## BeAl2GeO6 in P2_1, #4
DFT-r2SCAN results
average volume per atom: 8.5 Å³/atom

## La2HfC2 in P-3m1, #164
r2SCAN+rVV10 results
average volume per atom: 20.6 Å³/atom

## BaNi(CO3)2 in P-31c
DFT-r2SCAN results
average volume per atom: 12.3 Å³/atom

## FePt3O6 in Cmmm, #65
r2SCAN+U results
average volume per atom: 11.3 Å³/atom